{"compound": "GaAg2Ca", "space_group": "No. 166", "method": "DFT-PBEsol", "bulk modulus K [GPa]": 44}
{"compound": "Ag4BC", "space_group": "No. 123", "method": "DFT-r2SCAN", "calculated energy gap [eV]": 0.00}